First-principles data

[r2SCAN on HSE06 geometries] rutile SnO2, complex formed by substitutional nitrogen on the oxygen site and substitutional zinc on the tin site, charge -2, spin 1/2, about C2v symmetry, nucleus: O with 3 Sn at 2.06 to 2.09 Å, 2.96 Å from the atom with the most spin, mean of 4 alike: quadrupole coupling eQVzz/h of ¹⁷O = 6.24 MHz, net spin on the atom (in its Voronoi cell) = 0.012 electrons
[rev-vdW-DF2] SiH3SiH2SiH2 on diazabutadiene-precovered (0.7 iPr-dad nm⁻²) Si-terminated CoSi2(111), 1.49 nm² cell, iPr-dad: 1,4-diisopropyl-1,4-diazabutadiene (remark: an adsorbed state may be short-lived): shortest bond from adsorbate Si to surface Co = 2.36 Å, shortest bond from adsorbate Si to surface Si = 2.82 Å, longest Si-H bond length within the adsorbate = 1.52 Å, longest Si-Si bond length within the adsorbate = 2.38 Å